Rb6Ag3Cr3Se2Cl16 (space group P1), widely separated impurity pair by PBEsol+DMFT → long-time d-shell moment in the paramagnet (maximum over sites) 3.131 μB, largest instantaneous d-shell moment m_inst 3.290 μB
3R-CuGaO2, chromium-on-copper substitution, x_Cr = 25% by PBEsol+DMFT → long-time d-shell moment in the paramagnet (maximum over sites) 4.616 μB, largest instantaneous d-shell moment m_inst 4.658 μB
B2 FeAl, mercury-on-aluminum substitution, x_Hg = 25% by PBEsol+DMFT → long-time d-shell moment in the paramagnet (maximum over sites) 1.170 μB, largest instantaneous d-shell moment m_inst 2.016 μB
MnP-type PdSi by PBEsol+DMFT → long-time d-shell moment in the paramagnet (maximum over sites) 0.000 μB, largest instantaneous d-shell moment m_inst 0.778 μB
IrNi6Cu (space group P4/mmm) by PBEsol+DMFT → long-time d-shell moment in the paramagnet (maximum over sites) 0.304 μB, largest instantaneous d-shell moment m_inst 1.049 μB
CoTeO3 (space group Pnma) by PBEsol+DMFT (remark: not the ground state) → long-time d-shell moment in the paramagnet (maximum over sites) 2.879 μB, largest instantaneous d-shell moment m_inst 2.902 μB
(100) Mn2Hg5 surface (space group P4/mbm), 4.9 Å thick film by PBEsol+DMFT → long-time d-shell moment in the paramagnet (maximum over sites) 3.841 μB, largest instantaneous d-shell moment m_inst 3.889 μB
(10-11) IrCo surface (space group R-3m), 6.8 Å thick film by PBEsol+DMFT → long-time d-shell moment in the paramagnet (maximum over sites) 0.963 μB, largest instantaneous d-shell moment m_inst 1.687 μB, quasiparticle mass enhancement factor m*/mb 2.089